Simulation summary

Ti4CN3 in P2/c was studied in optB88-vdW, where its density of states within about 0.4 eV of the Fermi energy equals 0.358 states/eV per atom. the Y-Pd-Cu compound Y4Pd3Cu in Pmm2, orthorhombic was studied in OFR2, where its density of states within about 0.4 eV of the Fermi energy equals 0.680 states/eV per atom.